Compound; Space group; Case; Method; Remark; Result
gaseous PCl2(NEt2); -; name: dichloro(diethylamino)phosphine; binary-encounter-Bethe (BEB) theory on G0W0 levels//ωB97X-D3(BJ); not checked against measurements; peak position of the electron-impact ionization cross section 70 eV
4H-silicon carbide; P6₃mc; P–H defect pair (P_C–Hᵢ), on the quasi-cubic site of C, net spin 0 μB at charge +2 and 1 μB at charge +1, in a metastable form at charge +1; HISS; "one charge is never the lowest (negative U); it has rearranged away from the named sites; the pair isn't bound at some charges; such values missed their lab check"; "energy released on relaxing charge state +2 from the equilibrium geometry of charge state +1 to its own 0.58 eV; Huang–Rhys factor S for relaxation in charge state +2 from the geometry of charge state +1 10; accepting-mode phonon energy ħΩ for charge state +2, along the +2/+1 configuration coordinate 52 meV; accepting-mode phonon energy ħΩ for charge state +1, along the +2/+1 configuration coordinate 51 meV; emission linewidth at 0 K for hole capture by the +1 charge state 0.43 eV"
wurtzite Al0.67Sc0.33N with Hf on 8.33% of the cation sites and C on 8.33% of the anion sites; -; stress-free, one quasi-random Al28Sc16Hf4C4N44 cell; HSE06 hybrid DFT; the same calculation in r2SCAN+rVV10 missed its lab check; electromechanical coupling factor kt² 26.6 %
clean Si(111)(2×2), adatom–rest-atom model; -; "surface Si atom (bonded to 4 Si; 1.9 Å below the adsorbate-free surface's top heavy atom; one of 2 alike) beside reacted AlMe3 (split into C2H6Al (on Si) and CH3 (on Si)), coverage 0.65 per nm²"; r2SCAN+rVV10; "the real surface's full reconstruction is left out; other products may be lower"; "smallest bond length d(Si–Si) 2.37 Å; d_max(Si–Si) 2.41 Å"
OH-terminated anatase TiO₂(001) (4.7 terminal OH nm⁻²); -; "surface O atom (bonded to Ti; accepting an H bond from N, accepting an H bond from O; 0.2 Å below the adsorbate-free surface's top heavy atom) beside reacted NEt3 (turned into C6H16N (with H from the slab, with no bond to the surface)), coverage 0.78 per nm²"; r2SCAN on r2SCAN+rVV10 geometries; "the real surface's full reconstruction is left out; other products may be lower"; "ground-state Bader charge of O -1.09 e; Bader charge of O with the core hole (hole charge included) -0.69 e"
antimonselite (antimony selenide); -; Pd incorporated on the Sb sublattice, on the 4c site with 5 Se neighbours at a mean 2.84 Å, with the pure elements as reservoirs; rev-vdW-DF2 with HSE06 band edges; not checked against measurements; "formation energy (E_F = E_g/2) 0.96 eV; favoured charge state with the Fermi energy at the middle of the band gap 0.00 e"
the reaction Al(C2H5)2Cl* → Al(C2H5)2* + Cl* on Al-terminated NiAl(100); -; -; rev-vdW-DF2; this method puts whole depositions too far uphill; reaction energy E_rxn, non-interacting separate adsorbates -0.26 eV
Rh at the Σ19 (116)[11̄0] symmetric tilt grain boundary in bcc Mo; -; substituting on the most compressed Mo site, one solute atom per 0.61 nm²; r2SCAN meta-GGA; this method missed its lab check; segregation energy from substitutional solution in bulk molybdenum (negative when the solute is bound) -1.36 eV